formula, case, theory, remark, result
the 180° domain wall on (010) in polar orthorhombic (Pca21) ZrO2, "with the tetragonal pattern reversed and the polar layers shifted by half a cell, strained across the polar axis by +3% along a and 0% along b", r2SCAN+rVV10, not checked against measurements, wall energy 286.2 mJ/m²; barrier for the whole wall to move one step (with oxygen staying in its cation tetrahedron) 333.6 mJ/m²; change in polarization across the wall (with oxygen staying in its cation tetrahedron) 93.2 μC/cm²; expansion across the wall 5 pm
180° (100) wall between ferroelectric domains of Pca21 orthorhombic HfO2, "tetragonal motif preserved, 0.5 u.c. polar-layer shift, strains εaa = -1.5% and εbb = 0% transverse to the polarization", HSE06 on r2SCAN+rVV10 geometries, not checked against measurements, wall energy 448.7 mJ/m²; barrier for the whole wall to move one step (with oxygen staying in its cation tetrahedron) 5.4 mJ/m²
(31-40)-plane 180° domain wall of wz-SiC, "an IDB* broken by a kink at every 3.5 cells, which steps forward by shifting these kinks along", DFT-PBEsol, not checked against measurements, wall energy 526.4 mJ/m²; barrier for the whole wall to move one step 263.5 mJ/m²; change in polarization across the wall 381.6 μC/cm²
180° DW parallel to (11-20) in R3c LiNbO3, 180° Y wall under +1% basal-plane biaxial strain, LDA on r2SCAN+rVV10 geometries, not checked against measurements, wall energy 112.9 mJ/m²; barrier for the whole wall to move one step 37.5 mJ/m²
(10-10)-plane 180° domain wall of wz-Al0.750Lu0.250N, "zigzag inversion domain boundary (IDB*), single random configuration of 216 sites", r2SCAN on r2SCAN+rVV10 geometries, not checked against measurements, "wall energy 140 mJ/m²; mean barrier for the wall to move one step, held flat 409 mJ/m²"
(10-10)-plane 180° domain wall of wz-Ga0.685Sc0.315N, "zigzag inversion domain boundary (IDB*), single random configuration of 216 sites", HSE06 on r2SCAN+rVV10 geometries, not checked against measurements, "wall energy 195 mJ/m²; mean barrier for the wall to move one step, held flat 344 mJ/m²"
(10-10)-plane 180° domain wall of wz-Al0.574Mg0.213Zr0.213N, "zigzag inversion domain boundary (IDB*), single random configuration of 216 sites", PBEsol on r2SCAN+rVV10 geometries, not checked against measurements, wall energy 163 mJ/m²
(10-10)-plane 180° domain wall of wz-Al0.167Sc0.417Ga0.417N, "zigzag inversion domain boundary (IDB*), single random configuration of 216 sites", r2SCAN+rVV10, not checked against measurements, "wall energy 184 mJ/m²; mean barrier for the wall to move one step, held flat 276 mJ/m²"
(31-40)-plane 180° domain wall of wz-AlN, "array of kinks spaced 3.5 cells apart on an IDB*, wall moves as the kinks move, +4% equibiaxial strain in the (0001) plane", DFT-PBEsol, not checked against measurements, wall energy 223 mJ/m²; barrier for the whole wall to move one step 82.8 mJ/m²; change in polarization across the wall 227.6 μC/cm²
(10-10)-plane 180° domain wall of wz-ZnO, "IDB* model of the zigzag inversion domain boundary, ε11 = ε22 = +1% (3 = polar axis)", DFT-r2SCAN, not checked against measurements, wall energy 155.9 mJ/m²; barrier for the whole wall to move one step 201.1 mJ/m²; change in polarization across the wall 160.7 μC/cm²
the 180° domain wall on (21-30) in wurtzite Al0.667Ga0.333N, "an IDB* with a kink every 2½ cells, whose step moves those kinks, one random arrangement of 216 sites", r2SCAN+rVV10, not checked against measurements, wall energy 340 mJ/m²
(11-20)-plane 180° domain wall of wz-InN, "a-plane (armchair) inversion domain boundary, +4% basal-plane biaxial strain", DFT-r2SCAN, not checked against measurements; one structure has almost no gap, wall energy 184.8 mJ/m²; barrier for the whole wall to move one step 124.1 mJ/m²
(31-40)-plane 180° domain wall of wz-MgSe, "an IDB* broken by a kink at every 3.5 cells, which steps forward by shifting these kinks along", r2SCAN+rVV10, not checked against measurements, wall energy 92.8 mJ/m²; barrier for the whole wall to move one step 46.5 mJ/m²; field that removes the barrier for the whole wall to move at 0 K 19 MV/cm; change in polarization across the wall 101.0 μC/cm²
(31-40)-plane 180° domain wall of wz-GaN, "array of kinks spaced 3.5 cells apart on an IDB*, wall moves as the kinks move, -4% equibiaxial strain in the (0001) plane", HSE06 on r2SCAN+rVV10 geometries, not checked against measurements, wall energy 430.2 mJ/m²; barrier for the whole wall to move one step 215.7 mJ/m²
90° head-to-tail DW on (101) in o-Hf0.5Zr0.5O2 (Pca2_1), "a twin that exchanges a and c, by the operation (c,-b,a), cations ordered in planes that alternate along b", DFT-r2SCAN, not checked against measurements, wall energy 581.5 mJ/m²; barrier for the whole wall to move one step (with oxygen staying in its cation tetrahedron) 97.0 mJ/m²; change in polarization across the wall (with oxygen staying in its cation tetrahedron) 72.2 μC/cm²
(21-30)-plane 180° domain wall of wz-ZnS, "array of kinks spaced 2.5 cells apart on an IDB*, wall moves as the kinks move, +2% equibiaxial strain in the (0001) plane", HSE06 on r2SCAN+rVV10 geometries, not checked against measurements, wall energy 132.2 mJ/m²; barrier for the whole wall to move one step 74.4 mJ/m²
(10-10)-plane 180° domain wall of wz-Al0.926Mg0.037Ti0.037N, "zigzag inversion domain boundary (IDB*), single random configuration of 216 sites", r2SCAN+rVV10, not checked against measurements, "wall energy 235 mJ/m²; mean barrier for the wall to move one step, held flat 482 mJ/m²"
180° (110) wall between ferroelectric domains of Pca21 orthorhombic Zr0.75Hf0.25O2, "a twin that exchanges a and b, by the operation (b,-a,-c), cations ordered with one Hf in each 12-atom cell", r2SCAN+rVV10, not checked against measurements; the cell's two walls differ, wall energy 526.1 mJ/m²; barrier for the whole wall to move one step (with oxygen staying in its cation tetrahedron) 59.3 mJ/m²
the 180° domain wall on (31-40) in wurtzite ZnSe, "an IDB* with a kink every 3½ cells, whose step moves those kinks", r2SCAN+rVV10, not checked against measurements, wall energy 168.2 mJ/m²; barrier for the whole wall to move one step 59.9 mJ/m²; change in polarization across the wall 116.6 μC/cm²
the 180° domain wall on (31-40) in wurtzite CdS, "an IDB* with a kink every 3½ cells, whose step moves those kinks", DFT-PBEsol, not checked against measurements, wall energy 115.2 mJ/m²; barrier for the whole wall to move one step 48.9 mJ/m²; change in polarization across the wall 106.8 μC/cm²
(11-20)-plane 180° domain wall of wz-Al0.750Mg0.125Zr0.125N, "armchair inversion domain wall, one random 240-site supercell", HSE06 on r2SCAN+rVV10 geometries, not checked against measurements, "wall energy 246 mJ/m²; mean barrier for the wall to move one step, held flat 183 mJ/m²"
(31-40)-plane 180° domain wall of wz-BeO, "array of kinks spaced 3.5 cells apart on an IDB*, wall moves as the kinks move, -4% equibiaxial strain in the (0001) plane", HSE06 on r2SCAN+rVV10 geometries, not checked against measurements, wall energy 272.7 mJ/m²; barrier for the whole wall to move one step 186.4 mJ/m²
the 180° domain wall on (11-20) in wurtzite Zn0.917Mg0.083O, "the armchair inversion boundary, one random arrangement of 240 sites", r2SCAN+rVV10, not checked against measurements, "wall energy 209 mJ/m²; mean barrier for the wall to move one step, held flat 131 mJ/m²"
(10-10)-plane 180° domain wall of wz-CuI, "IDB* model of the zigzag inversion domain boundary, ε11 = ε22 = -3% (3 = polar axis)", r2SCAN+rVV10, not checked against measurements; sensitive to the k-mesh; a lower form on the path isn't counted, wall energy -109 mJ/m²